Simulation summary

At the HSE06+D3(BJ) level, an In substitutional on Zr (InZr) (site 1 of 2) in HfZrSe2Te2 (P3m1) (on 1 of 6 sublattice sites) shows an energy of substitution of 3.37 eV. At the PET-MAD-S 1.6 (machine-learned potential) level, the (311) surface plane of polonium (Po) (Pm-3m) (6.0 Å slab) shows an E_surf of 0.32 J/m2. According to DFT-PBEsol, a W substitutional on Nb (WNb) in NbB3 (C2/c) (8.33% W doping) has a density of states N(E) averaged over approximately EF ± 0.4 eV of 0.245 states/eV per atom. At the SCAN+rVV10 level, Z-phase NbCrN shows a density of states N(E) averaged over approximately EF ± 0.4 eV of 0.366 states/eV per atom.